DFT results

With hybrid DFT (HSE06), we obtain for Ti3Al2O in P4132 a calculated E_gap of 0.00 eV. With DFT (r2SCAN), we obtain for BiMn2O6 in P-31m a calculated E_gap of 0.47 eV.